Simulation summary

According to PBEsol ΔSCF on HSE06 geometries, a Hf atom (bonded to 4 O at 1.99 to 2.30 Å and 1 Hf at 3.37 Å; 1.8 Å from the defect's centre; 4.6 Å into the amorphous HfO2 from the SiO2/HfO2 interface nearest the channel's upper face) at an O vacancy (charge 0; 4.5 Å into the amorphous HfO2 from the SiO2/HfO2 interface nearest the channel's upper face) in a stack of HfO2/SiO2/Si(001) (remark: atoms' shifts narrowly missed their lab check; one small model of the interface; a final state kept from drawing electrons into an empty level; the frozen core made Hf's shifts 21% too large in test molecules) has a core-level Hf 4f binding-energy shift (relative to the mean line inside the amorphous HfO2 without the defect) of -0.58 eV, an initial-state part of the Hf 4f shift (relative to the mean line inside the amorphous HfO2 without the defect) of -0.26 eV and a final-state (screening) part of the Hf 4f shift (relative to the mean line inside the amorphous HfO2 without the defect) of -0.32 eV.
At the r2SCAN ΔSCF level, a complex of a lanthanum-on-hafnium substitution and a vacancy on the oxygen sublattice in HZO (HfZrO4) (No. 7) (polar orthorhombic phase, Hf and Zr in alternate (001) planes, charge +1, on the O site with 2 Hf at 2.04 to 2.13 Å and 1 Zr at 2.17 Å, atom: Hf with 6 O at 1.99 to 2.23 Å, 2.4 Å from the defect) (remark: such values missed their lab check, which had only other elements; the frozen core may make Hf's shifts 10 to 20% too large) shows a core-level Hf 4f binding-energy shift (relative to the perfect crystal) of 0.15 eV, an initial-state part of the Hf 4f shift (relative to the perfect crystal) of 0.13 eV and a final-state (screening) part of the Hf 4f shift (relative to the perfect crystal) of 0.02 eV.
According to r2SCAN ΔSCF on HSE06 geometries, a Hf atom (bonded to 6 O at 2.01 to 2.28 Å; 2.1 Å from the defect's centre; 3.8 Å into the amorphous HfO2 from the interface) at an O vacancy (charge 0; 3.1 Å into the amorphous HfO2 from the interface) in a stack of amorphous InGaZn4O7 with an amorphous HfO2 overlayer (remark: atoms' shifts narrowly missed their lab check; one small model of the interface; includes a wider rearrangement of the stack; the frozen core made Hf's shifts 21% too large in test molecules) has a core-level Hf 4f binding-energy shift (relative to the same atom without the defect) of -0.79 eV.
At the HSE06 ΔSCF level, a Hf atom (bonded to 8 O at 2.06 to 2.54 Å; 2.7 Å from the defect's centre; 3.0 Å into the amorphous HfO2 from the interface) at interstitial H (charge +1; 1.9 Å into the amorphous HfO2 from the interface) in a stack of amorphous Al2O3 with an amorphous HfO2 overlayer (remark: atoms' shifts narrowly missed their lab check; one small model of the interface; includes a wider rearrangement of the stack; the frozen core made Hf's shifts 21% too large in test molecules) shows a core-level Hf 4f binding-energy shift (relative to the mean line inside the amorphous HfO2 without the defect) of 0.44 eV.